Computed values

crystal	space group	system	theory	result
BaRh3Cu2	P6/mmm	-	PBEsol+SOC	DOS within ~0.2 eV of EF 1.278 states/eV per atom
Ag	Im-3m, #229	at 2.5 GPa	DFT (r2SCAN)	DOS within ~0.2 eV of EF 0.269 states/eV per atom; Fermi-surface average of vF 14.44 10⁵ m/s
Sr2IrPtSi2	P-4m2, #115	+1.8% shear strain between [100] and [001]	mBEEF	DOS within ~0.2 eV of EF 0.276 states/eV per atom; elastic strain energy 0.450 meV/atom; σ_shear 0.328 GPa
NiAu2	C2/m, #12	at 8 GPa	DFT-PBEsol	DOS within ~0.2 eV of EF 0.785 states/eV per atom; electron spin polarization in an energy window around EF -31.84 %; largest atomic spin magnetic moment 0.240 μ_B
Ni3Fe	I4/mmm, #139	-	DFT (r2SCAN)	DOS within ~0.2 eV of EF 0.856 states/eV per atom; Fermi-surface average of vF 2.802 10⁵ m/s; electron spin polarization in an energy window around EF -68.00 %; G_VRH 97.60 GPa; polycrystalline Young's modulus (Hill) 253.3 GPa; elastic stiffness coefficient c11 284.9 GPa
NbCoNi2Al4	P4/mmm, #123	-	MS-B86bl	DOS within ~0.2 eV of EF 0.391 states/eV per atom; electron spin polarization in an energy window around EF -16.90 %; largest atomic spin magnetic moment 1.246 μ_B
Hf3Ti3CN2	P31m, #157	-	DFT (r2SCAN)	DOS within ~0.2 eV of EF 0.905 states/eV per atom
WAl8	I4/mmm, #139	+2% biaxial strain in the (001) plane	r²SCAN+rVV10	DOS within ~0.2 eV of EF 0.445 states/eV per atom; elastic strain energy 6.435 meV/atom; average in-plane stress (tensile positive) 2.913 GPa